Simulation summary

compound & space group & theory & remark & total magnetic moment per atom [μB per atom] \\
\hline
hexagonal RuIrSn$_6$ & #194 & DFT (r2SCAN) & - & 0.00 \\
monoclinic Ni$_5$GeO$_4$(BO$_3$)$_2$ & #14 & r2SCAN+U & - & 0.00 \\
tetragonal In$_2$TeSe$_2$ & #109 & r2SCAN+rVV10 & - & 0.00 \\
Nb2Se & C2/m & DFT (r2SCAN) & - & 0.00 \\
orthorhombic YMoB$_4$ & #55 & r2SCAN+rVV10 & - & 0.00 \\
triclinic B$_{13}$As$_3$ & #1 & r2SCAN+rVV10 & - & 0.00 \\
Mn2VTe5 & P-1 & r2SCAN+rVV10 & - & 1.14 \\
rhombohedral NaAgF$_2$ & #166 & DFT (r2SCAN) & - & 0.00 \\
BaFeGaO4 & Cmc21 & DFT (r2SCAN) & - & 0.00 \\
cubic Sc$_2$HfSi$_3$O$_{11}$ & #201 & DFT (r2SCAN) & - & 0.00 \\
orthorhombic Na$_2$Li$_2$AgCl$_5$ & #71 & DFT (r2SCAN) & - & 0.00 \\
MnS & P63/mmc & r2SCAN+rVV10 & - & 0.00 \\
CuAl2SbO6 & Pnnm & r2SCAN+rVV10 & - & 0.00 \\
TaCoSi2 & Cmce & DFT (r2SCAN) & - & 0.00 \\
double perovskite Sr$_2$NiIrO$_6$ & #14 & r2SCAN+U & - & 0.00 \\
Sm2Nb2O7 & Fd-3m & DFT (r2SCAN) & 4f moments left out; the magnetic order is undecided & 0.00 \\